DFT results

r2SCAN on HSE06 geometries predicts that substitutional lanthanum on the hafnium site neighboring substitutional lutetium on the hafnium site in monoclinic hafnia [P21/c] (charge -1, spin 1/2, about C1 symmetry, nucleus: La with 7 O at 2.24 to 2.45 Å, part of the defect, 2.3 Å from the atom with the most spin) (remark: this charge is never the stable one) has a net spin on the atom (in its Voronoi cell) of 0.034 electrons.